Calculated properties

We ran DD-PBE0 on HSE06 geometries on interstitial C in α-Al2O3 (R-3c) (charge +3, spin 1/2, about C1 symmetry, nucleus: Al with 6 O at 1.83 to 2.05 Å, 2.36 Å from the atom with the most spin) (remark: a lower, rearranged state exists; the isotropic part lacks core polarization) and found that its ²⁷Al Fermi contact coupling A_iso is -12.5 MHz and its ²⁷Al anisotropic hyperfine constant b (A∥ = a + 2b) is 0.98 MHz.